TaWS2Te2 [Cm], atomically thin sheet, 1L nanosheet by rev-vdW-DF2 -> cleavage energy 0.4 J/m²
SnBiSbTe4 [R3m], atomically thin sheet, 1L nanosheet by LDA -> cleavage energy 0.3 J/m²
Sb2Se2Te [R-3m], atomically thin sheet, 2-layer by PBE+D3 -> cleavage energy 0.3 J/m²
MoVS4 [Pmma], sheet, 1 layer by LDA -> cleavage energy 0.4 J/m²
CdI2-type platinum(IV) oxide, atomically thin sheet, 1L nanosheet by SevenNet-l3i5+D3(BJ) (machine-learned potential) -> cleavage energy 0.7 J/m²
ordered MoS1.5Se0.5 [Pm], atomically thin sheet, 1L nanosheet by r²SCAN+D3(BJ) -> cleavage energy 0.4 J/m²
α-germanium monoselenide [Pnma], atomically thin sheet, 3-layer by rev-vdW-DF2 (remark: doubtful) -> cleavage energy 0.5 J/m²
LiBiCl2Br2 [Cmmm], atomically thin sheet, 3-layer by PBEsol+D3(BJ) -> cleavage energy 0.4 J/m²